First-principles data

Within r2SCAN, AlGaP2 (space group I-42d, #122) is found to have an incompressibility of 89 GPa.

Within PBEsol, B2N2SnZr4 (space group P6_3mc, #186) is found to have an incompressibility of 197 GPa.

PbMg3Ti4O12 (space group Im-3) was studied in r2SCAN, where its incompressibility equals 207 GPa.

C7Sc6Ta2 (space group Fm-3m, #225) was studied in r2SCAN, where its incompressibility equals 187 GPa.

I2NbS2 (space group C2/m, #12) was studied in r²SCAN+D4, where its incompressibility equals 19 GPa.

FeMg4P6Rh6 (space group Im-3m, #229) was studied in r2SCAN, where its incompressibility equals 159 GPa.

Within r2SCAN, Ga3IrO6 (space group P2_1/m, #11) is found to have an incompressibility of 183 GPa.

O5OsTl2 (space group P2_1/c, #14) was studied in r2SCAN, where its incompressibility equals 23 GPa.

Within r²SCAN+rVV10, Bi2CTi2 (space group P-3m1, #164) is found to have an incompressibility of 66 GPa.

CsN5Sc2Zr2 (space group P6_3/mmc, #194) was studied in r2SCAN, where its incompressibility equals 156 GPa.

Within r²SCAN+U, K2Ni2O3 (space group I2_13, #199) is found to have an incompressibility of 37 GPa.

In the lab, Ag (fcc, Fm-3m) shows a bulk modulus of 101 GPa (298 K). silver (space group Amm2, #38) was studied in r²SCAN+rVV10, where its incompressibility equals 71 GPa.

Fe24TiZn7 (space group Cm, #8) was studied in r2SCAN, where its incompressibility equals 146 GPa.

AsSeV2 (space group P2_1/m, #11) was studied in PBEsol, where its incompressibility equals 145 GPa.

Ag3InF6 (space group R3) was studied in r²SCAN+rVV10, where its incompressibility equals 65 GPa.

Experiment gives Ta (Im-3m) a bulk modulus of 200 GPa (300 K). Within r2SCAN, tetragonal tantalum (space group P4_2/mnm, #136) is found to have an incompressibility of 205 GPa.

Within r²SCAN+rVV10, CdPd2Te6 (space group Pbca, #61) is found to have an incompressibility of 64 GPa.

Cu2B2O5 (space group P-1) was studied in r²SCAN+U+rVV10, where its incompressibility equals 111 GPa.

Within r2SCAN, Ba5O10Ta2 (space group Ama2, #40) is found to have an incompressibility of 74 GPa.

Within r²SCAN+rVV10, Mo6Na2S3Se3 (space group P-3, #147) is found to have an incompressibility of 48 GPa.

Within r2SCAN, N10Ti2W7 (space group I4/mmm, #139) is found to have an incompressibility of 342 GPa.

Within r2SCAN, Tc5FeRh2 (space group Amm2) is found to have an incompressibility of 281 GPa.

AsCu5Pt6 (space group Immm, #71) was studied in r2SCAN, where its incompressibility equals 207 GPa.

Within r2SCAN, Ag5Cu (space group Cmmm, #65) is found to have an incompressibility of 110 GPa.

Within PBEsol, CoRu2Sc2Si (space group Cmcm, #63) is found to have an incompressibility of 184 GPa.

Within r2SCAN, MnIr5 (space group P2/m) is found to have an incompressibility of 313 GPa.

Within r2SCAN, Sc5Os4In (space group P4/m) is found to have an incompressibility of 149 GPa.

Within r2SCAN, BiIr3Sn2TaVZr (space group Cm, #8) is found to have an incompressibility of 169 GPa.

Be3HN2O3Re (space group Pm, #6) was studied in r²SCAN+rVV10, where its incompressibility equals 198 GPa.

Mg5PbPd5Rh (space group I-4m2, #119) was studied in r2SCAN, where its incompressibility equals 110 GPa.

AlInRh2 (space group Fm-3m, #225) was studied in r²SCAN+rVV10, where its incompressibility equals 198 GPa.

Within r2SCAN, CaNTl (space group P4/nmm, #129) is found to have an incompressibility of 65 GPa.